Compound, Space group, Case, Method, Electronic DOS in a window of about ±0.2 eV centered on the Fermi energy [states/eV per atom]
lead silicide (Pb3Si5), "R3m, rhombohedral", "(11-20) surface plane, 6.4 Å film", PBE, 0.198